Simulation summary

## clean Ge(100)-p(2×2) with buckled dimers, N atom (bonded to 2 H and N) of intact adsorbed N2H4, 0.78 nm⁻² coverage
PBEsol ΔSCF on r2SCAN+rVV10 geometries results
remark: less sure, as electrons probably drifted into a level that the hole pulls down
core-level N 1s binding energy (from the vacuum level of the adsorbate-free surface, calibrated to one measured line): 405.21 eV

## bare β-Si3N4(10-10), surface N atom (bonded to 3 Si; 2.0 Å below the adsorbate-free surface's top heavy atom; N-Si 1.72 to 1.75 Å) beside reacted WF6 (split into F4W (on N) and 2 × F (on Si)), coverage 0.76 per nm²
HSE06 ΔSCF on r2SCAN+rVV10 geometries results
remark: its lab check passed, but had no case like this; other products may be lower
core-level N 1s binding energy (from the vacuum level of the adsorbate-free surface, calibrated to one measured line): 402.77 eV
core-level N 1s binding-energy shift (relative to the substrate's own line): -0.81 eV

## amorphous HfO₂ layer contacted on both sides by Pt(111), added N atom (bonded to 3 Pt at 1.96 to 1.98 Å and 1 Hf at 2.22 Å; 0.9 Å outside the electrode's outer plane) at interstitial N (0.9 Å outside the electrode's outer plane) in a stack
LAK ΔSCF on r2SCAN geometries results
remark: atoms' shifts narrowly missed their lab check; one small model of the interface; the stack has a lower, rebuilt form; the oxide's binding energies are probably too high
core-level N 1s binding energy (from the Fermi level, calibrated to one measured line): 397.12 eV

## bare (110)-oriented tantalum surface, N atom (bonded to 2 C and Si, and to Ta of the surface) of intact adsorbed SiMe3(NMe2), 0.81 nm⁻² coverage
r2SCAN ΔSCF on r2SCAN+rVV10 geometries results
remark: its lab check passed, but had no case like this
core-level N 1s binding energy (from the Fermi level, calibrated to one measured line): 399.72 eV

## fluorinated monoclinic HfO2(-111), with 18.3 F per nm², N atom (bonded to 2 C and Hf, and to Hf of the surface) of intact adsorbed Hf(NEtMe)4, coverage 0.76 per nm²
r2SCAN ΔSCF on r2SCAN+rVV10 geometries results
remark: its lab check passed, but had no case like this; the surface is metastable, as it has a lower form; a bond of the surface opens
core-level N 1s binding energy (from the vacuum level of the adsorbate-free surface, calibrated to one measured line): 405.08 eV

## NH-terminated TiN(111) (1 ML of NH on the sites of the next N layer), surface N atom (bonded to 3 Ti, and to Si of the adsorbate; 0.1 Å above the adsorbate-free surface's top heavy atom) beside the adsorbed product of the step N-H* + SiH(NMe2)3 → N-SiH(NMe2)2* + HNMe2, 1.08 nm⁻² coverage
PBEsol ΔSCF on r2SCAN+rVV10 geometries results
remark: its lab check passed, but had no case like this; an idealized termination; the product may have lower forms
core-level N 1s binding energy (from the Fermi level, calibrated to one measured line): 396.61 eV
core-level N 1s binding-energy shift (relative to the substrate's own line): -0.82 eV

## a-InGaZnO₄ functionalized with OH at 6.9 groups/nm², N atom (in C6H19N3OTa; bonded to 2 C and Ta, and to Ga of the surface) of the adsorbed product of the step O-Ta(NMe2)4* + H2O → O-Ta(NMe2)3(OH)* + HNMe2 (earlier: Ta(NMe2)5 binds at O-H and loses NMe2 as HNMe2), 0.86 nm⁻² coverage
PBEsol ΔSCF on r2SCAN+rVV10 geometries results
remark: its lab check passed, but had no case like this; one small patch, and a learned potential made the glass; the surface is metastable, as it has a lower form; the product may have lower forms
core-level N 1s binding energy (from the vacuum level of the adsorbate-free surface, calibrated to one measured line): 403.30 eV

## Ru(0001), with a full layer of H in fcc hollows, N atom (in a molecule with no bond to the surface; bonded to 2 H and C) of intact adsorbed aniline, coverage 0.99 per nm²
RPBE ΔSCF on r2SCAN+rVV10 geometries results
remark: its lab check passed, but had no case like this
core-level N 1s binding energy (from the Fermi level, calibrated to one measured line): 399.03 eV

## bare W(110), N atom (in H3N2; bonded to 2 H and N, and to W of the surface) of the adsorbed product of the step N2H4 → NHNH2* + H* (N2H4 dissociates at a bond to H), coverage 0.88 per nm²
r2SCAN ΔSCF on r2SCAN+rVV10 geometries results
remark: its lab check passed, but had no case like this; the product may have lower forms
core-level N 1s binding energy (from the Fermi level, calibrated to one measured line): 400.62 eV

## TaN(001)/m-HfO₂(001)/TaN(001) stack, N atom (bonded to 1 Hf at 2.15 Å and 4 Ta at 2.26 to 2.32 Å; 2.7 Å from the defect's centre; 1.0 Å outside the electrode's outer plane) at interstitial H (1.8 Å into the monoclinic HfO2(001) from the electrode's outer plane) in a stack
PBEsol ΔSCF on r2SCAN geometries results
remark: atoms' shifts narrowly missed their lab check; one small model of the interface; the stack has a lower, rebuilt form
core-level N 1s binding energy (from the Fermi level, calibrated to one measured line): 397.75 eV
core-level N 1s binding-energy shift (relative to the mean line inside the electrode without the defect): -0.26 eV
initial-state part of the N 1s shift (relative to the mean line inside the electrode without the defect): -0.26 eV
final-state (screening) part of the N 1s shift (relative to the mean line inside the electrode without the defect): 0.00 eV

## hydroxylated monoclinic ZrO2(001), with 7.5 bridging OH per nm², N atom (in C8H26HfN4; bonded to H, 2 C and Hf; donating an H bond to O) of reacted Hf(NMe2)4 (turned into C8H26HfN4 (with H2 from the slab, on O)), coverage 0.93 per nm²
r2SCAN ΔSCF on r2SCAN+rVV10 geometries results
remark: its lab check passed, but had no case like this; other products may be lower
core-level N 1s binding energy (from the vacuum level of the adsorbate-free surface, calibrated to one measured line): 404.54 eV

## atomistic model 4 of SiO₂ on the basal planes of 4H-SiC, added N atom (bonded to 2 H at 1.01 Å and 1 C at 1.43 Å; 0.6 Å into the amorphous SiO2 from the interface at the Si face (0001) of 4H-SiC) at a regular C-C bond with added NH (charge 0; 0.1 Å into the 4H-SiC from the interface at the Si face (0001) of 4H-SiC) in a stack
r2SCAN ΔSCF on HSE06 geometries results
remark: atoms' shifts narrowly missed their lab check; one small model of the interface; a bond of the stack has broken; the named bond stays whole, and another breaks
core-level N 1s binding energy (from the valence band maximum of 4H-SiC, calibrated to one measured line): 397.14 eV

## orthorhombic Hf₀.₅Zr₀.₅O₂ thin film between (111)-oriented TiN electrodes, with 5.6 additional oxygen atoms per square nanometer, N atom (bonded to 1 Si at 1.86 Å and 5 Ti at 2.10 to 2.45 Å; bonded to the added Si; 0.9 Å into the electrode from the electrode's outer plane that the polarization points towards) at Si on Ti's site (in the electrode's outer plane that the polarization points towards) in a stack
PBEsol ΔSCF on r2SCAN geometries results
remark: atoms' shifts narrowly missed their lab check; one small model of the interface; the oxide has a head-to-head domain wall
core-level N 1s binding energy (from the Fermi level, calibrated to one measured line): 397.73 eV
core-level N 1s binding-energy shift (relative to the mean line inside the electrode without the defect): 0.49 eV
initial-state part of the N 1s shift (relative to the mean line inside the electrode without the defect): 0.26 eV
final-state (screening) part of the N 1s shift (relative to the mean line inside the electrode without the defect): 0.23 eV

## bare Ir(111), N atom (in C8H20N2Si; bonded to 2 C and Si, and to Ir of the surface) of reacted SiH2(NEt2)2 (split into C8H20N2Si (on Ir) and 2 × H (on Ir)), coverage 0.63 per nm²
r2SCAN ΔSCF on r2SCAN+rVV10 geometries results
remark: its lab check passed, but had no case like this; other products may be lower
core-level N 1s binding energy (from the Fermi level, calibrated to one measured line): 398.77 eV

## bare AlN(10-10) surface, N atom (bonded to 2 C and Hf, and to Al of the surface; one of 3 alike) of intact adsorbed Hf(NEtMe)4, 0.59 nm⁻² coverage
r2SCAN ΔSCF on r2SCAN+rVV10 geometries results
remark: its lab check passed, but had no case like this; partly dissociated, with a bond stretched by over 18%; at best metastable, as a reacted form is lower
core-level N 1s binding energy (from the vacuum level of the adsorbate-free surface, calibrated to one measured line): 403.32 eV
core-level N 1s binding-energy shift (relative to the substrate's own line): 2.21 eV
initial-state part of the N 1s shift (relative to the substrate's own line): 1.84 eV
final-state (screening) part of the N 1s shift (relative to the substrate's own line): 0.37 eV

## Cl-terminated Si₀.₅Ge₀.₅(100)-(2×1) (one Cl per dimer atom), N atom (in C8H24HfN4; bonded to 2 C and Hf; one of 3 alike) of reacted Hf(NMe2)4 (turned into C8H24ClHfN4 (with Cl from the slab, on Si)), 0.82 nm⁻² coverage
PBEsol ΔSCF on r2SCAN+rVV10 geometries results
remark: its lab check passed, but had no case like this; one random arrangement of the alloy; other products may be lower
core-level N 1s binding energy (from the vacuum level of the adsorbate-free surface, calibrated to one measured line): 402.93 eV